With r²SCAN, we obtain for Na<sub>4</sub>SnO<sub>4</sub> (sodium orthostannate) (P-1, no. 2) a formation energy from the elements of -1.7 eV/atom. Calculations on BeSc (Pm-3m, no. 221) with r²SCAN yield a formation energy from the elements of -0.1 eV/atom. Calculations on elpasolite F<sub>6</sub>NaRb<sub>2</sub>Sc with HSE06 yield a formation energy from the elements of -3.5 eV/atom. Calculations on Br<sub>6</sub>PbRb<sub>2</sub> (Fm-3m, no. 225) with GGA-PBE yield a formation energy from the elements of -1.1 eV/atom. Calculations on Co<sub>9</sub>H<sub>4</sub>Ni<sub>7</sub> (Cmmm, no. 65) with r²SCAN yield a formation energy from the elements of 0.0 eV/atom. Calculations on CuNbSn (P6<sub>3</sub>/mmc, no. 194) (NM calculation) with r²SCAN yield a formation energy from the elements of 0.0 eV/atom. With GGA-PBE, we obtain for LiI (lithium iodide) (Fm-3m, no. 225) a formation energy from the elements of -1.2 eV/atom. When LiI (Fm-3m) is measured, the formation enthalpy is -64.8 kcal/mol (single crystal, 298 K). With r²SCAN, we obtain for Ag<sub>2</sub>GeRaS<sub>4</sub> (I-42m, no. 121) a formation energy from the elements of -0.9 eV/atom.